Computed values

Crystal; Case; Functional; Remark; Result
the reactant complex of the gas-phase reaction MoO2Br2 + SiH(NH2)3 → MoH(O)(OSi(NH2)3)Br2; "singlet; second reactant: a molecular model of a hydride on nitride; surface modeled: silicon nitride"; ωB97X-D3(BJ); -; "length of the Si–H bond that is cleaved in the reaction 1.48 Å; silicon-hydrogen bond order from Mayer analysis for the bond that the reaction breaks 0.97; molybdenum–hydrogen distance for the bond that the reaction forms 3.68 Å; Mo-H MBO (bond formed on reaction) 0.00; silicon–oxygen distance for the bond that the reaction forms 3.08 Å; Si-O MBO (bond formed on reaction) 0.00"
gas-phase Rh(PF3)2⁺ production via e⁻ + Rh(PF3)3 → Rh(PF3)2⁺ + PF3 + 2e⁻; -; ωB97M-V//ωB97X-D3(BJ); not checked against measurements; 0 K thermochemical threshold energy 8.78 eV
polar orthorhombic HfO2 (space group Pca2_1) with 3.12% of the cations replaced by La and 3.12% by Nb; fully relaxed, single Hf30LaNbO64 SQS; LDA; not checked against measurements; mean optical dielectric constant 5.23
InGaZnO4 (space group R3m) doped with 3.1×10²¹ cm⁻³ Ce on 25% of the Ga sites; crystal with separate Ga and Zn layers, neutral dopants in a periodic supercell, undoped r2SCAN lattice parameters, without SOC; LAK on r2SCAN geometries; "not checked against measurements; one dopant per cell can't show mixed charge states; dopant states pin the Fermi level, so the carrier count is an estimate"; free-electron density normalized to the dopant density (n/N_dop) 0.13